First-principles data

| Formula | Space group | System | Functional | Result |
|---|---|---|---|---|
| AlInO3 | R3c, rhombohedral | (11-20) face, 7.7-Å-thick slab | HISS | ionization potential 8.10 eV |
| VCrCsCl6 | P312, trigonal | (11-20) face, 6.2-Å-thick slab | DFT-r2SCAN | total magnetic moment per atom 0.67 μ_B/atom |